With r2SCAN+rVV10, we obtain for a surface O atom (bonded to 2 Al; 4.8 Å below the adsorbate-free surface's top heavy atom) beside reacted Mo(NMe2)4 (turned into C8H25MoN4 (with H from the slab, on O)) on OH-terminated amorphous Al2O3 (7.2 OH nm⁻²) (coverage 0.90 per nm²) (remark: one small patch, and a learned potential made the glass; the surface is metastable, as it has a lower form; other products may be lower) a shortest O–Al bond of 1.70 Å and a maximum O–Al bond length of 1.72 Å.